* CsSmO2 (P63/mmc, no. 194): r²SCAN ab-plane effective electron mass 0.44 mₑ, electron effective mass me* along the c direction 0.69 mₑ
* Y2Pt4AlSn3 (P-4m2): r²SCAN PDOS(EF) of yttrium 4d orbitals per eV per atom of Y 0.79, PDOS(EF) of platinum 5d orbitals per eV per atom of Pt 0.34, PDOS(EF) of aluminum 3p orbitals per eV per atom of Al 0.35, PDOS(EF) of tin 5s orbitals per eV per atom of Sn 0.032, PDOS(EF) of tin 5p orbitals per eV per atom of Sn 0.37